Calculated properties

HSE06 at r2SCAN's lattice run on zinc-blende GaAs in F-43m, N on As's site next to a vacancy of Ga, charge -1, C3v symmetry (remark: the ground state's spin is unsure; the cell may be too small) finished: mean distance from N to 3 Ga neighbours (for the defect's N, 64-site cell, one k-point) = 1.922 Å